First-principles data

We ran r2SCAN, against HSE06's band edges on a Feᵢ center in aluminum hafnium oxide (Al₂HfO₅) (Cmcm) and found that its defect's donor level, below the conduction-band bottom is 1.82 eV, its defect's acceptor level, above the valence-band top is 5.00 eV and its defect's deepest level, from the nearer band edge is 2.71 eV. When the (100) face of cadmium iron oxide (CdFeO₃) (Pnma) is calculated with r2SCAN meta-GGA, the surface energy is 0.89 J/m². We ran the study of adsorption in HSE06 (starting from r2SCAN's structures) on the (121) face of intermetallic HfPt₄ (I4/m) and found that its adsorption energy of H by HSE06 is -0.68 eV, its adsorption energy of S by HSE06 is -1.76 eV and its adsorption energy of H less that of S by HSE06 is 1.07 eV. When the (0001) face of CsSb₄O₆I (P6/mmm) is calculated with r2SCAN+rVV10 (remark: about 1.0 eV less on a face of like energy), the semilocal electron affinity is 3.16 eV and the semilocal ionisation energy is 5.93 eV. We ran r2SCAN meta-GGA on indium tin nitride (In₃₁SnN₃₂) (Pm-3m) and found that its bulk modulus is 184 GPa. We ran r2SCAN meta-GGA on a V_{Cu}[0] center in CuAlOS (P4/nmm) (Cu-rich) and found that its formation energy is -0.44 eV. When zirconium niobium carbide (Zr₅NbC₆) (C2/m) is calculated with DFT-LDA, the formation energy is -0.90 eV per atom. We ran r2SCAN meta-GGA on the (01-12) face of intermetallic AgGaAl₂ (R-3m) and found that its work function is 4.29 eV. We ran r2SCAN+rVV10 on magnesium manganese telluride (Mg₃MnTe₄) (P-4m2) and found that its shear modulus is 13 GPa and its Young's modulus is 35 GPa. When rubidium tin oxide (Rb₂SnO₃) (Cmcm) is calculated with r2SCAN meta-GGA, the density is 4.88 g/cm³, the energy above competing phases is -43 meV/atom and the cohesive energy is 3.97 eV/atom. We ran r2SCAN meta-GGA on Ca3Ag2Cl8 (R-3m) and found that its formation energy is -2.05 eV per atom. We ran r2SCAN meta-GGA on intermetallic Zr₃VFe₈ (R3m) and found that its largest atomic moment is 2.51 μB, its magnetisation is 0.89 T, its size of the spin polarisation at Fermi level is 25 % and its lead of parallel spins over the best other order is -50 meV per magnetic atom. When the (110) face of chalcopyrite CuInTe₂ is calculated with r2SCAN meta-GGA, the ionization energy is 4.83 eV. We ran HSE06 hybrid DFT on Bi₃O₂S₃ (I4/mmm) and found that its computed least direct gap is 0.84 eV and its computed band gap with spin-orbit coupling is 0.38 eV. We ran r2SCAN+U+rVV10 on Mg₄NiO₄(OH)₂ (P-3) and found that its volume is 8.7 Å³ per atom. When a Na_{Ca} center in calcium aluminum bromide (CaAl₂Br₈) (C2/m) is calculated with the study of a defect (r2SCAN+rVV10, against HSE06's band edges, with one trapped carrier's self-interaction removed), the defect's formation energy in mid-gap, under the growth that favours it is 0.36 eV and the defect's formation energy in mid-gap on its cheapest site, under the growth that favours it is 0.36 eV. When the (001) face of intermetallic HfPd₁₂Pb₃ (P4/mmm) is calculated with PET-MAD, on structures that it relaxed and DFT didn't (remark: on the Pd side of (001), nearest to Pd), the barrier to splitting adsorbed H2 by a learned potential, which relaxed the structures is 0.10 eV, the transition-state energy for splitting H2 by a learned potential, which relaxed the structures is -0.07 eV and the energy of H2's fragments side by side by a learned potential, which relaxed the structures is -0.45 eV. When MgGaAlO4 (P4122) is calculated with r2SCAN, at 300 K with vibrations, the volume at 300 K with vibrations by r2SCAN is 9.74 Å³ per atom. We ran HSE06 hybrid DFT on AgCuZnGeTe₄ (I-4) and found that its computed least direct gap is 1.01 eV, its density is 5.85 g/cm³ and its energy above competing phases is -3 meV/atom. We ran r2SCAN+rVV10 on sodium vanadium oxide (Na₂VO₃) (C2/m) (remark: the magnetic order is undecided) and found that its magnetic moment is 0.17 μB per atom. When a P_{Se} center in magnesium cadmium selenide (Mg₂Cd₃Se₅) (I-4m2) is calculated with the study of a defect (r2SCAN+rVV10, against HSE06's band edges, with one trapped carrier's self-interaction removed), the defect's formation energy in mid-gap, under the growth that favours it is 0.92 eV. When zirconium oxide (Zr₆O) (P-31m) is calculated with r2SCAN meta-GGA, the elongation of the equilibrium shape is 1, the flatness of the equilibrium shape is 1.02, the share of the equilibrium shape on its main form of face is 30 %, the mean surface energy of the equilibrium shape is 1.79 J/m², the formation energy of a 5 nm particle is -0.572 eV per atom and the sphericity of the equilibrium shape is 0.96. We ran the study of adsorption in HSE06+D4 (starting from r2SCAN's structures) on the (10-1) face of barium zinc oxide (Ba₂ZnO₃) (C2/c) and found that its adsorption energy of F by HSE06+D4 is 0.338 eV. When scandium tin telluride (Sc₂SnTe₄) (Pnma) is calculated with r2SCAN+rVV10, the formation energy is -1.07 eV per atom. When Ti3Ge (P42/n) is calculated with r2SCAN meta-GGA, the elongation of the equilibrium shape is 1.05, the flatness of the equilibrium shape is 1, the share of the equilibrium shape on its main form of face is 33 %, the mean surface energy of the equilibrium shape is 1.883 J/m², the formation energy of a 5 nm particle is -0.248 eV per atom and the sphericity of the equilibrium shape is 0.96. We ran r2SCAN+rVV10 on the (110) face of intermetallic CaCuZn₃ (Cmcm) and found that its work function is 3.82 eV. When FeSiB (C2/m) is calculated with r2SCAN meta-GGA, the formation energy is -0.17 eV per atom. When TiV8W3 (P3m1) is calculated with r2SCAN meta-GGA, the volume is 14.2 Å³ per atom. We ran r2SCAN meta-GGA on Sc₃SiS₂ (Immm) and found that its elongation of the equilibrium shape is 1.02, its flatness of the equilibrium shape is 1, its mean surface energy of the equilibrium shape is 0.75 J/m², its formation energy of a 5 nm particle is -1.573 eV per atom and its sphericity of the equilibrium shape is 0.81. We ran HSE06 hybrid DFT on bismuth indium niobium oxide (Bi₂InNbO₇) (Pmma) (no spin) and found that its volume is 13.7 Å³ per atom. When Ca₄Zr₄Ge₇O₂₄(CO₄) (P1) is calculated with HSE06 hybrid DFT, the density is 4.33 g/cm³ and the energy above competing phases is 55 meV/atom. When the (131) face of ruthenium aluminum germanide (Ru₃Al₂Ge) (Cmmm) is calculated with r2SCAN meta-GGA, the surface energy is 2.18 J/m².